Within DFT (PBEsol), CuAgBiF₈ [No. 8] (-1.5% uniaxial strain along [100]) is found to have a volume per atom of 14.9 Å³/atom.